HSE06 on r²SCAN geometries gives an O atom (bonded to 3 In and 1 Zn at 2.05 to 2.23 Å) in a-InGaZnO$_4$ (cooling rate 3 K/ps) (defect-free, quenched sample 4) (remark: such values missed their lab check; a learned potential made the glass) a NQCC C_Q for ¹⁷O of 2.38 MHz.